Calculated properties

According to PBE+D3(BJ), ordered Hf0.5Zr0.5S2 (space group P-3m1) (+2.4% biaxial strain parallel to (0001), zero out-of-plane strain) has a direction-averaged hole mass m_h (harmonic mean) of 0.719 mₑ, an energy relative to the unstrained structure of 12.15 meV per atom and an average in-plane stress (σ_xx + σ_yy)/2 (tensile > 0) of 3.691 GPa.

According to GLLB-SC, TlAlH4 (space group I4/mcm) has a direction-averaged hole mass m_h (harmonic mean) of 0.515 mₑ.

According to r2SCAN+D3(BJ), In5P2As3 (space group Imm2) has a direction-averaged hole mass m_h (harmonic mean) of 0.084 mₑ.

According to DFT (LDA), theta-alumina (-0.8% (001) biaxial strain) has a direction-averaged hole mass m_h (harmonic mean) of 4.094 mₑ.

As measured, unstrained SiC (6H, P63mc) has a hole mass of 1 m_e (single overall value). According to GFN1-xTB (tight binding), 8H-silicon carbide (-1.5% (0001) biaxial strain) has a direction-averaged hole mass m_h (harmonic mean) of 1.026 mₑ, an energy relative to the unstrained structure of 8.008 meV per atom and an average in-plane stress (σ_xx + σ_yy)/2 (tensile > 0) of -7.756 GPa.

At the DFT (r2SCAN) level, ordered ZnS0.5Se0.5 (space group P3m1) (-3.6% biaxial strain parallel to (0001), zero out-of-plane strain) shows a direction-averaged hole mass m_h (harmonic mean) of 0.429 mₑ, an energy relative to the unstrained structure of 32.97 meV per atom and an average in-plane stress (σ_xx + σ_yy)/2 (tensile > 0) of -7.301 GPa.

According to rev-vdW-DF2, ZnGeO2 (space group P4/nmm) (remark: doubtful) has a direction-averaged hole mass m_h (harmonic mean) of 0.966 mₑ.

According to DFT-PBEsol, HfZr2GeO8 (space group Imm2) has a direction-averaged hole mass m_h (harmonic mean) of 1.849 mₑ.